Computed values

When the (112) triclinic SrGa<sub>2</sub>(P<sub>2</sub>O<sub>7</sub>)<sub>2</sub> surface in P-1 (outermost layer O, subsurface a half layer of O and O, from the bulk band edges) is calculated with HSE06, the ionisation energy is 10.00 eV.
When a boron–germanium defect pair (B<sub>Al</sub>–Ge<sub>Al</sub>) in wurtzite AlN in P6<sub>3</sub>mc is calculated with HSE06, the metastable (+1/0) level relative to the valence band maximum is 4.89 eV, the metastable (+1/0) level's depth below the conduction band minimum is 0.71 eV, the metastable (0/-1) level relative to the valence band maximum is 4.06 eV and the metastable (0/-1) level's depth below the conduction band minimum is 1.54 eV.
We ran r2SCAN with HSE06 band edges on cubic spinel ZnAl<sub>2</sub>S<sub>4</sub> and found that its p-type limit of E<sub>F</sub> − E<sub>V</sub> is 1.09 eV and its depth of the n-type pinning level below E<sub>C</sub> is 0.33 eV.
We ran r2SCAN on the (100) monoclinic ZnAl<sub>2</sub>Se<sub>2</sub>S<sub>2</sub> surface in C2 (outermost layer Se (out of SeS), subsurface S (out of SeS) and ZnAl<sub>2</sub>) and found that its γ<sub>surf</sub> is 0.60 J/m^2.
We ran HSE06 on the (110) anti-K2NiF4-type Ca<sub>4</sub>Sb<sub>2</sub>O surface (outermost layer a half layer of Ca, subsurface Ca<sub>2</sub>Sb<sub>2</sub>O, from the bulk band edges) and found that its electron affinity is 1.20 eV.
When silicon-site aluminum in alpha-quartz SiO<sub>2</sub> is calculated with HSE06, the (+1/0) level relative to the valence band maximum is 0.18 eV, the (+1/0) level's depth below the conduction band minimum is 7.60 eV, the (0/-1) level relative to the valence band maximum is 1.32 eV and the (0/-1) level's depth below the conduction band minimum is 6.46 eV.
When the (103) tetragonal Cu<sub>2</sub>InGaSe<sub>4</sub> surface in I-42m (outermost layer a half layer of Cu, subsurface Se, from the bulk band edges) is calculated with r2SCAN, the ionisation energy is 4.94 eV.
We ran r2SCAN on a neutral strontium-site vacancy in monoclinic SrGe(PO<sub>4</sub>)<sub>2</sub> in C2/m (Sr-rich) and found that its formation energy before geometry optimization is 12.73 eV and its ΔM<sub>net</sub> is 0.0 Bohr magnetons.
We ran r2SCAN on the (0001) hexagonal GdCd<sub>2</sub> surface in P6/mmm (outermost layer a half layer of Gd, subsurface 2 Cd) and found that its workfunction is 2.75 eV.
When a barium self-interstitial in tetragonal BaAg<sub>2</sub>O<sub>2</sub> in I4<sub>1</sub>/amd is calculated with HSE06 (remark: further charges may be stable), the (+2/+1) level relative to the valence band maximum is 2.60 eV, the (+2/+1) level's depth below the conduction band minimum is 0.46 eV, the (+1/0) level relative to the valence band maximum is 2.75 eV and the (+1/0) level's depth below the conduction band minimum is 0.31 eV.
We ran r2SCAN+rVV10 with HSE06 band edges on a tellurium antisite on the selenium site in monoclinic KAgHfTe<sub>2</sub>Se in P2<sub>1</sub>/m (at the allowed chemical potentials that minimize its formation energy) and found that its defect formation energy ΔH<sub>D</sub>,q (q = 0, E<sub>F</sub> = E<sub>V</sub>) is 0.19 eV.
When nitrogen-site carbon in tetragonal ZnAl<sub>2</sub>GeN<sub>4</sub> in I-42m (reservoirs: phases into which the host would decompose) is calculated with r2SCAN with HSE06 band edges, the E<sub>form</sub> (E<sub>F</sub> at midgap) is 3.12 eV.